First-principles data

Compound & Case & Method & Remark & ⁶⁷Zn C_Q [MHz] \\
\hline
a-InGaZnO (In:Ga:Zn = 1:1:4) & Zn atom (bonded to 4 O; 3.61 Å from the defect) at an O vacancy with one H 2.1 Å away (charge -1; as H on metal; the missing O was bonded to 1 Ga and 2 Zn; the metals nearest to the vacant site are Ga at 1.5 Å, Zn at 1.6 Å, Zn at 1.9 Å, Ga at 3.3 Å and Zn at 3.4 Å) & HSE06 on r2SCAN geometries & such values missed their lab check; a learned potential made the glass; it may ionize in a larger cell; metals trap two of the electrons, and in HSE06 such forms are almost never as stable as charge +1 & 24.9 \\